Q: What does r²SCAN give for PbSb (space group P6/mmm) (on the lattice of SnSb)?
A: The mean distance to the closest neighbouring atom is 3.080 Å and the mean bond length between the Pb site and its 8 nearest neighbours is 3.207 Å.

Task: estimate the PBE result for rhombohedral Pb4Sn3S5Se2 (space group R3m) (-3% biaxial strain in the (0001) plane, other dimensions held).
Answer: mean distance to the closest neighbouring atom 2.917 Å, d_min(S–first shell) 2.877 Å and maximum distance from S to its first-shell neighbors 2.953 Å